First-principles data

With DFT (PBE), we obtain for a film with its surfaces parallel to the (100) planes of copper antimonide (Cu2Sb) (approximately 8 Å thick, with Ag on the outermost Cu sites) an E_vac − E_F of 4.42 eV.
Calculations on the (010) surface of Si2GeSn (Cm) (7.7 Å film) with DFT (PBEsol) yield an E_vac − E_F of 4.46 eV.
With r2SCAN meta-GGA, we obtain for hexagonal intermetallic CaGa2 (11-20) (P63/mmc) (film thickness 6.8 Å) an E_vac − E_F of 3.86 eV.
With DFT (PBE), we obtain for the (100) surface of Ru2GeSi (P21) (4.8 Å film) an E_vac − E_F of 4.53 eV.
Calculations on orthorhombic intermetallic FePdNi (010) (Imm2) (film thickness 8.8 Å) with DFT-LDA yield an E_vac − E_F of 4.96 eV.
With optB88-vdW, we obtain for a film with its surfaces parallel to the (001) planes of nickel silicide (NiSi) (approximately 11 Å thick, with Pd on the outermost Ni sites) an E_vac − E_F of 4.86 eV.
With DFT-LDA, we obtain for a 2D sheet of monoclinic scandium chloride (Sc5Cl8) (C2/m) (2 ML) an E_vac − E_F of 3.73 eV.
With rev-vdW-DF2, we obtain for a 2D sheet of monoclinic MnFeP2S6 (C2) (2 ML) an E_vac − E_F of 5.33 eV.
Calculations on a neutral Sb-on-Se antisite (site 2 of 2) in a sheet of BiSb3Te4Se2 (20-atom cell) with DFT (PBE) (remark: doubtful) yield an E_vac − E_F of 4.99 eV.
With DFT (PBEsol), we obtain for orthorhombic intermetallic TiW (100) (Cmmm) (film thickness 7.9 Å) an E_vac − E_F of 3.85 eV.
With r2SCAN meta-GGA, we obtain for a (110) film of EuO (about 9 Å thick, with Y for the outermost Eu) an E_vac − E_F of 3.44 eV.
With DFT (PBEsol), we obtain for phosphorus replacing tellurium (P_Te) in a sheet of BiSbSe2Te (substitution level 1/7) an E_vac − E_F of 5.52 eV.
Calculations on a (10-10) film of BaMg2 (about 11 Å thick) with r2SCAN meta-GGA yield an E_vac − E_F of 2.37 eV.
With r2SCAN meta-GGA, we obtain for tetragonal LaNiBN (100) (P4/nmm) (film thickness 3.7 Å) an E_vac − E_F of 2.64 eV.
Calculations on hexagonal intermetallic NaBi3 (0001) (P63/mmc) (film thickness 8.4 Å) with DFT (PBEsol) yield an E_vac − E_F of 3.70 eV.
With DFT (PBE), we obtain for the (11-20) surface of trigonal strontium gallium aluminum silicide (SrGaAl2Si) (P-3m1) (film thickness 6.3 Å) an E_vac − E_F of 3.48 eV.